DFT results

[r2SCAN] NiAl in Pm-3m, Ni on Al's site paired with one Al vacancy (remark: not checked against measurements; its lowest form is Ni vacancy plus 2 × Ni on Al's site): pairing energy (Ni vacancy and 2 × Ni on Al's site, > 0 is attractive) = 0.18 eV